PET-OMAD-S (machine-learned potential) gives Zr2TiMoN4 in I-4m2 (+1% biaxial strain in the (001) plane) a V/N of 10.9 Å³ per atom.